Compound & System & Functional & Average bond length for the stretching mode [Å] \\
\hline
Q³ α-cristobalite SiO2(101) surface (4.9 SiOH nm⁻²) & band of the Si-O stretch of OH bonded to Hf and Si (one mode per cell) at the reacting site before the step O-Hf(OMe)3* → O-HfH(OMe)2* + H2C=O (earlier: Hf(OMe)4 monomer binds at O-H and loses OMe as MeOH), 1.6 nm² surface cell & rev-vdW-DF2 & 1.679 \\